{"compound": "SiO2 on the polar faces of 4H-SiC (model 3)", "system": "C atom (bonded to 3 Si at 2.00 to 2.01 Å; 0.0 Å from the defect's centre; 0.3 Å into the amorphous SiO2 from the interface at the Si face (0001) of 4H-SiC) at a C dangling bond (backed by three Si, a C adatom on the hollow site) (charge +1; 0.3 Å into the amorphous SiO2 from the interface at the Si face (0001) of 4H-SiC) in a stack", "method": "HSE06", "remark": "one small model of the interface", "intrinsic-atomic-orbital (IAO) charge of C (ground state) [e]": -0.42}
{"compound": "amorphous Al2O3 on amorphous InGaZnO4", "system": "added C atom (bonded to 1 H at 1.09 Å and 3 O at 1.39 to 1.42 Å; 0.6 Å into the amorphous InGaZnO4 from the interface) at C on O's site with added H (charge +3; 0.3 Å into the amorphous InGaZnO4 from the interface) in a stack", "method": "HSE06", "remark": "one small model of the interface; includes a wider rearrangement of the stack; atoms move off their sites; a lower structure may be missing", "intrinsic-atomic-orbital (IAO) charge of C (ground state) [e]": 0.48}